formula & symmetry & system & method & remark & result \\
\hline
BaCd intermetallic & Pm$\bar{3}$m, no. 221 & - & r²SCAN+rVV10 & - & shear modulus 14 GPa; Young's modulus 36 GPa \\
AlSiO3 & P-31m & - & HSE06 & - & lattice thermal conductivity in its best direction at 300 K by the Boltzmann equation in HSE06 94.86 W/(m K) \\
HfTaN & P4/nmm & - & Ziman's formula (on r²SCAN's electron-phonon coupling, with PBEsol's spin-orbit correction) & - & rise of the phonon-limited resistivity with temperature at 300 K in r2SCAN, with any correction for spin-orbit coupling 0.393 % per K \\
strontium indium phosphide (Sr$_{3}$In$_{2}$P$_{4}$) & Pnnm, no. 58 & - & r2SCAN & - & electronic permittivity by r2SCAN 8.38 \\
HfSe2S & P-1 & - & r2SCAN & - & calculated least direct gap 0.98 eV \\
Ba3Ru2O9 & R-3c & - & r2SCAN & - & volume 14.4 Å³ per atom \\
TlSbF6 & R-3 & (21-31) surface & r²SCAN+rVV10 & - & surface energy 0.27 J/m² \\
L12 NbRu$_{3}$ & - & - & G0W0@r²SCAN & - & lifetime of electrons at 2 eV by G0W0 9.4 fs; inelastic mean free path of electrons at 2 eV by G0W0 3.38 nm; inelastic mean free path of electrons at 5 eV by G0W0 1.4 nm; lifetime of holes at 2 eV by G0W0 4.0 fs; inelastic mean free path of holes at 2 eV by G0W0 1.8 nm \\
iron diboride & Pnma, no. 62 & - & HSE06 & - & calculated least direct gap 1.41 eV \\
ThSiTe & I4/mmm, no. 139 & - & r²SCAN+rVV10 & - & formation energy -1.02 eV per atom \\
hafnium iridium germanide (HfIrGe) & Pnma, no. 62 & (101)-oriented surface & r2SCAN & - & surface energy 1.92 J/m² \\
Ba2LaCu2NbO8 & I4/mcm & - & r²SCAN+U & - & calculated band gap 1.14 eV \\
zirconium telluride (Zr$_{2}$Te$_{3}$) & P$\bar{3}$1c, no. 163 & (0001)-oriented surface & r2SCAN & - & work function 3.49 eV \\
Sc$_{2}$Mo intermetallic & P2$_{1}$/m, no. 11 & spin-unpolarized & r2SCAN & - & volume 20.7 Å³ per atom \\
magnesium hafnium nitride (MgHfN$_{2}$) & I4$_{1}$/amd, no. 141 & temperature: 750 & Boltzmann equation in r²SCAN & - & mean lattice thermal conductivity at 750 K by the Boltzmann equation in r2SCAN 5.29 W/(m K); lattice thermal conductivity in its worst direction at 750 K by the Boltzmann equation in r2SCAN 4.97 W/(m K); ratio of the best direction's lattice thermal conductivity to the worst's at 750 K by the Boltzmann equation in r2SCAN 1.10; mean width of the phonons, as a share of their frequency, at 750 K by the Boltzmann equation in r2SCAN 5.38 %; share of the lattice thermal conductivity that is tunnelling between modes at 750 K by the Boltzmann equation in r2SCAN 10.07 % \\
platinum silicide (Pt$_{3}$Si$_{2}$) & Cmcm, no. 63 & - & r²SCAN, for the best-conducting or the mean polarisation & above a zero of ε1 at 4.19 eV that is too damped to count & energy of the lowest plasmon for the best-conducting or the mean polarisation 21.36 eV \\